Calculated properties

Calculations on Sr2Ir3Ag (R-3m) with DFT-LDA (remark: doubtful: it includes the strain energy of another functional's geometry) yield a formation energy of -0.17 eV per atom.
Calculations on TiFeCoGa (F-43m) with hybrid DFT (HSE06) yield a formation energy of -0.22 eV per atom.
With hybrid DFT (HSE06), we obtain for TiTaNbIr (F-43m) a formation energy of -0.57 eV per atom.
Calculations on VGeS4 (I4_1md) with r2SCAN+D3(BJ) yield a formation energy of -0.56 eV per atom.
Calculations on TiW (Fd-3m) with DFT (r2SCAN) yield a formation energy of -0.02 eV per atom.
With DFT (PBEsol), we obtain for ordered Cd0.75Zn0.25Se (R3m) a formation energy of -0.58 eV per atom.
Calculations on Na2PbGeTe4 (I-42m) with DFT (PBEsol) yield a formation energy of -0.44 eV per atom.
Calculations on NbCo2Zn (Fm-3m) with DFT (r2SCAN) yield a formation energy of -0.15 eV per atom.
Calculations on NbPt2 (I4/mmm) with optB86b-vdW yield a formation energy of -0.69 eV per atom.
With DFT (PBEsol), we obtain for Ba2MgCaSe4 (P2/m) a formation energy of -1.79 eV per atom.
Calculations on BaGaPO (P3m1) with PBEsol+D3 yield a formation energy of -1.57 eV per atom.
Calculations on ordered SrZn0.5Cd1.5PbSi (C2) with DFT (r2SCAN) yield a formation energy of -0.23 eV per atom.
With hybrid DFT (HSE06), we obtain for RuCoNiAl3 (P4mm) a formation energy of -0.69 eV per atom.
With rVV10, we obtain for MgCu4P2 (P4_2/mnm) (remark: doubtful: it includes the strain energy of another functional's geometry) a formation energy of -0.15 eV per atom.
Calculations on VFe2Rh (I4/mmm) with DFT (r2SCAN) (remark: doubtful) yield a formation energy of -0.14 eV per atom.
Calculations on NiCu2Si (I-4m2) with hybrid DFT (HSE06) (remark: doubtful: it includes the strain energy of another functional's geometry) yield a formation energy of -0.17 eV per atom.